Compound & Symmetry & Functional & Result \\
\hline
RbLiN$_2$O$_6$ & P2$_1$2$_1$2$_1$ & r²SCAN & calculated bandgap 4.00 eV \\
yttrium cobalt hafnium nitride (YCoHfN$_{3}$) & C2/m & r²SCAN & theoretical density 8.93 g cm⁻³; energy above the convex hull of competing phases 36 meV/atom; cohesive energy per atom 6.29 eV atom⁻¹; N(E$_{F}$) 0.18 per eV per atom \\
RbKAgO(NO$_{3}$) & P$\bar{1}$ & HSE06 & calculated smallest valence-to-conduction band separation at the same k-point 2.33 eV \\
BaSr2Mn4Hg2As4 & I4/mmm & r²SCAN & net magnetization 0.00 μ_B/atom \\